First-principles data

Within r²SCAN, U$_{3}$O$_{8}$(OH)$_{2}$ [P$\bar{1}$, triclinic] is found to have a mean force-constant self-term for U of 690 N/m, a mean force-constant self-term for O of 231 N/m and a mean force-constant self-term for H of 257 N/m.
Within r2SCAN+U, ZnMnF4 [P21/c] (at 300 K) is found to have a 50% quantile of the κ$_{L}$-weighted phonon frequency distribution of 74 cm-1 and a 90% quantile of the κ$_{L}$-weighted phonon frequency distribution of 197 cm-1.
Within r²SCAN, Sc$_{6}$OsTe$_{2}$ [P$\bar{6}$2m, hexagonal] is found to have an E$_{f}$ of -0.78 eV per atom.
Within r2SCAN and r2SCAN+rVV10, Sr$_{4}$BiSbO [I4mm, tetragonal] is found to have an electronic dielectric constant of 7.61, an ionic dielectric constant of 10.0, a refr. index of 2.76, a refractive index anisotropy (Δn) of 0.092, a reflectance in the transparent region below the gap of 0.219 and an electronic part of the polarisability (α$_{el}$) of 35.5 Å³ per formula unit.
Within r2SCAN with spin–orbit coupling, hole carriers in double perovskite La$_{2}$ZnPtO$_{6}$ is found to have a Seebeck coefficient S at room temperature and doping concentration 1e+18 cm⁻³ of 593 μV/K, a Seebeck coefficient S at room temperature and doping concentration 1e+19 cm⁻³ of 396 μV/K, a Seebeck coefficient S at room temperature and doping concentration 1e+20 cm⁻³ of 207 μV/K and a Seebeck coefficient S at room temperature and doping concentration 1e+21 cm⁻³ of 69 μV/K.
Ba$_{2}$NiFe$_{10}$Sn$_{2}$O$_{22}$ [P$\bar{3}$m1, trigonal] (at 300 kelvin) was studied in r2SCAN+U, where its lattice thermal conductivity along the a axis equals 5.0 W m-1 K-1, its b-direction phonon thermal conductivity k$_{ph}$ equals 5.0 W m-1 K-1 and its LTC along the c-axis equals 3.0 W m-1 K-1.
Ru₂TbSi₂ [I4/mmm] was studied in r²SCAN, where its plasma frequency equals 4.8 eV, its Fermi-surface rms of the electron group velocity equals 0.59 ×10⁶ m/s, its ħω_ln equals 20 meV, its Allen–Dynes root-mean-square phonon frequency ω$_{2}$ equals 27 meV, its λ⟨ω²⟩ equals 210 meV² and its phonon energy at 50% of the integrated e-ph coupling strength λ equals 18 meV.
Ag$_{2}$MgSnSe$_{4}$ [I$\bar{4}$, tetragonal] was studied in r2SCAN+rVV10, where its specific heat at constant volume at 298 K equals 0.282 kJ/(kg K).
Within r2SCAN and HSE06, chalcomenite (CuSeO$_{3}$·2H$_{2}$O) is found to have a highest thickness-shear piezoelectric coupling K² of 1.2 %, a maximum effective transverse piezoelectric coefficient e$_{31}$,f of 0.24 C m⁻² and a maximum thin-film energy harvesting figure of merit of 1.0 GPa.
zinc oxide [P6$_{3}$mc, hexagonal] was studied in r2SCAN with spin–orbit coupling (remark: The undoped crystal's own electrons and holes change the coefficient by 10 μV/K or more up to 10¹⁸ per cm³ at 900 K, and the second set's often at heavier doping and lower temperature too. Those values hang on the gap, and on giving electrons and holes the same relaxation time. r2SCAN usually makes a gap too narrow. HSE06 gives these bands a gap of 2.42 eV), where its thermopower S (undoped, T = 600 K) equals -814 μV/K and its thermopower S (undoped, T = 900 K) equals -539 μV/K.
Within r²SCAN, K$_{2}$PtS$_{2}$ [Immm, orthorhombic] (at 600 kelvin) is found to have a median heat-carrier speed in the most thermally conductive direction of 2.3 km/s and a median τ$_{ph}$ (heat carriers, highest-κ direction) of 2.5 ps.
Within r²SCAN, lanthanum niobate [P2/c, monoclinic] (at 600 kelvin) is found to have a cubic anharmonic force as a percentage of the harmonic force at classical thermal displacements of 20, a % of heat-carrying phonon scattering from 4ph processes of 10 and a percent of lattice heat conduction due to interband phonon tunneling of 19.
Within HSE06 with spin–orbit coupling, hole carriers in AlRhF$_{6}$ [R$\bar{3}$, rhombohedral] (remark: The holes are so heavy that they may hop rather than move in bands, which the calculation assumes) is found to have a (PF/τ)_max (300 K) of 8.8 ×10¹⁰ W/(m K² s), a (PF/τ)_max (600 K) of 6.2 ×10¹⁰ W/(m K² s) and a (PF/τ)_max (900 K) of 5.2 ×10¹⁰ W/(m K² s).
Within r²SCAN, ReGaSi [P4/nmm, tetragonal] is found to have a specific heat at constant volume at 298 K of 0.234 kJ/(kg K).
Ta$_{5}$Ge$_{3}$ [I4/mcm, tetragonal] was studied in r²SCAN, where its single-axis rms displacement u$_{rms}$ (Ta, 298 K) equals 0.059 Å and its single-axis rms displacement u$_{rms}$ (Ge, 298 K) equals 0.066 Å.
SbO(PO4) [C2/c] (at 300 K) was studied in r²SCAN, where its cubic anharmonic force as a percentage of the harmonic force at classical thermal displacements equals 13, its % of heat-carrying phonon scattering from 4ph processes equals 25 and its percent of lattice heat conduction due to interband phonon tunneling equals 4.
yttrium nickel borocarbide [I4/mmm, tetragonal] was studied in r²SCAN, where its mean linear CTE at room temperature equals 7.8 ppm/K, its mean CLTE, 300 K to 1000 K equals 9.2 ppm/K, its direction-averaged linear thermal expansivity at room temperature from a full quasi-harmonic calculation equals 8.1 ppm/K, its electronic thermal expansion coefficient α$_{el}$ equals 0.1 ppm/K, its mean Gruneisen coefficient γ(300 K) equals 1.49 and its isochoric temperature derivative of pressure at room temperature equals 4.4 MPa/K.
Within r²SCAN, orthorhombic scandium tungstate is found to have a maximum polar LO phonon wavenumber of 1023 cm-1.
Within r²SCAN, glaserite-type K$_{3}$NaMo$_{2}$O$_{8}$ [P$\bar{3}$m1, trigonal] is found to have a frequency of the strongest IR mode of 842 cm-1, an I$_{IR}$ of the strongest band of 2599 km/mol, a total infrared intensity of 5346 km/mol and a maximum polar LO phonon wavenumber of 955 cm-1.
Within r2SCAN+rVV10 and r2SCAN, K2C4O2S2·2H2O [P21/c] is found to have a frequency of the strongest IR mode of 1589 cm-1, an I$_{IR}$ of the strongest band of 2358 km/mol, a total infrared intensity of 10134 km/mol and a maximum polar LO phonon wavenumber of 3665 cm-1.
PdGeO$_{4}$ [C2/m, monoclinic] (at 600 kelvin) was studied in r2SCAN+rVV10, where its 50% quantile of the κ$_{L}$-weighted phonon frequency distribution equals 99 cm-1 and its 90% quantile of the κ$_{L}$-weighted phonon frequency distribution equals 255 cm-1.
Within r²SCAN, SrTiGeO$_{5}$ [P2$_{1}$/c, monoclinic] is found to have an rms displacement of Ge along the a axis at 298 K of 0.062 Å, a root mean square displacement (RMSD) of Ge along the crystallographic b axis at 298 K of 0.061 Å, a Ge c-axis RMS displacement at 298 K of 0.069 Å, an rms displacement of O along the a axis at 298 K of 0.089 Å, a root mean square displacement (RMSD) of O along the crystallographic b axis at 298 K of 0.080 Å and an O c-axis RMS displacement at 298 K of 0.092 Å.
Within r2SCAN+rVV10, Mg$_{2}$GeSe$_{4}$ [I$\bar{4}$2m, tetragonal] is found to have a maximum phonon wavenumber of 337 cm-1, a maximum ω$_{LO}$(Γ) of 337 cm-1, a DOS-weighted average phonon frequency ω$_{av}$ of 178 cm-1, a Debye temperature from the mean phonon frequency of 342 K, a largest frequency gap in the phonon band structure of 42 cm-1 and a zero-point energy of 33.2 meV atom⁻¹.
Within r2SCAN+U, Ni$_{5}$O$_{8}$ [R$\bar{3}$m, rhombohedral] is found to have a specific heat at constant volume at 298 K of 0.531 kJ/(kg K).
Within r²SCAN, austinite (calcium zinc arsenate hydroxide) (remark: signs depend on the cell's orientation) is found to have a r41 Pockels coefficient of 0.07 pm/V, a r52 Pockels coefficient of 0.05 pm/V and a r63 Pockels coefficient of 0.03 pm/V.
MgCd$_{2}$Se$_{3}$ [Imm2, orthorhombic] was studied in r2SCAN+rVV10 and r2SCAN, where its Frohlich constant for electrons equals 0.541, its polaron binding energy E$_{pol}$ (electron) equals 15 meV, its electron polaron effective mass equals 0.16 m_e, its hole Fröhlich parameter α$_{h}$ equals 1.19, its E$_{bind}$ of the hole polaron equals 34 meV and its average longitudinal optical (LO) phonon energy equals 28 meV.
Within r2SCAN+rVV10, Cs2IrOCl5 [Cmcm] (at 300 K) is found to have a cubic anharmonic force as a percentage of the harmonic force at classical thermal displacements of 21, a % of heat-carrying phonon scattering from 4ph processes of 26 and a percent of lattice heat conduction due to interband phonon tunneling of 27.
α-PbO2-type magnesium fluoride was studied in r²SCAN, where its temperature derivative of the conduction band minimum energy at room temperature without thermal expansion equals -0.47 meV/K, its fixed-lattice zero-point renormalisation of the conduction band edge equals -284 meV and its electron–phonon renormalisation of the conduction band minimum at room temperature with fixed lattice parameters equals -355 meV.
Within r2SCAN+U, BaNi2(AsO4)2 [R-3] (at 600 K) is found to have a cubic anharmonic force as a percentage of the harmonic force at classical thermal displacements of 22, a % of heat-carrying phonon scattering from 4ph processes of 15 and a percent of lattice heat conduction due to interband phonon tunneling of 21.
Within r²SCAN, In$_{2}$(CN$_{2}$)$_{3}$ [R$\bar{3}$c, rhombohedral] is found to have a maximum phonon wavenumber of 2257 cm-1, a DOS-weighted average phonon frequency ω$_{av}$ of 588 cm-1, a Debye temperature from the mean phonon frequency of 1127 K, a largest frequency gap in the phonon band structure of 660 cm-1, a zero-point energy of 109.3 meV atom⁻¹ and a specific heat at constant volume at 298 K of 0.509 kJ/(kg K).
Within r2SCAN and HSE06, gadolinium titanate [Cmc2$_{1}$, orthorhombic] is found to have an electronic dielectric constant of 4.58, an ionic dielectric constant of 32.3, a refr. index of 2.14, a refractive index anisotropy (Δn) of 0.030, a reflectance in the transparent region below the gap of 0.132 and an electronic part of the polarisability (α$_{el}$) of 17.2 Å³ per formula unit. In experiments on Gd2Ti2O7 (Fd-3m), the refractive index is 2.34 (film, approximate).
Electrons in Ag2CdSiS4 [Pmn21] was studied in r2SCAN with spin–orbit coupling, where its Seebeck coefficient S at T = 600 K and doping concentration 1e+18 cm⁻³ equals -393 μV/K, its Seebeck coefficient S at T = 600 K and doping concentration 1e+19 cm⁻³ equals -205 μV/K and its Seebeck coefficient S at T = 600 K and doping concentration 1e+20 cm⁻³ equals -68 μV/K.